Computed values

Q: What does rev-vdW-DF2 give for an adlayer of SiH3 on Si-terminated C54-TiSi2(111) (1.36 nm² cell) (remark: lies above a mixture of thinner and denser layers in rev-vdW-DF2)?
A: The work function Φ at 5.9 nm⁻² is 4.52 eV and the Bader net charge per adsorbed species (mean) at 5.9/nm² is -0.14 e.

Task: estimate the r2SCAN meta-GGA result for an O atom (bonded to 1 In and 2 Ga; 2.86 Å from the defect) at an O vacancy holding two H (charge 0; as two H on metals; the missing O was bonded to 1 In and 2 Ga; nearest metals Ga at 1.8 Å, In at 2.1 Å, Ga at 2.9 Å, Ga at 3.0 Å and Ga at 3.3 Å) in indium gallium oxide (amorphous, 1 In per 1 Ga) (remark: such values missed their lab check; a learned potential made the glass; includes a lasting rearrangement of the glass).
Answer: ¹⁷O quadrupolar coupling constant C_Q 5.55 MHz and electric field gradient asymmetry parameter 0.36

Q: What does transition-state theory on rev-vdW-DF2//r²SCAN+rVV10 give for the ligand transfer F* + AlCl(CH3)2 → Cl* + AlF(CH3)2, which hands Cl to a top Al atom (originally bonded to 3 O and 3 F; already with 2 Cl in place of as many F) on fluorinated α-Al2O3(0001) with 15.3×10¹⁴ F/cm² (1.37 nm² cell) (remark: r2SCAN+rVV10 missed its lab check on barriers; a lower path may exist; a surface atom is also pulled from its site; the products lie above the transition state)?
A: The log10 of the reaction rate per free site (s⁻¹) from the gas at 1 Torr and 150 °C is -14.9, the log10 of the reaction rate per free site (s⁻¹) from the gas at 1 Torr and 250 °C is -12.0, the log10 of the reaction rate per free site (s⁻¹) from the gas at 1 Torr and 350 °C is -10.1, the log10 of the kinetic constant in s⁻¹ for the adsorbed molecule passing over the barrier at 150 °C is -6.1, the log10 of the kinetic constant in s⁻¹ for the adsorbed molecule passing over the barrier at 250 °C is -2.6 and the log10 of the kinetic constant in s⁻¹ for the adsorbed molecule passing over the barrier at 350 °C is -0.3.

Task: estimate the ωB97M-V//ωB97X-D3(BJ) result for the LaCl2(C2H4)⁺ + Cl dissociation pathway of isolated LaCl3(C2H4)⁺ (remark: not checked against measurements).
Answer: reaction energy for dissociation at 0 K 1.34 eV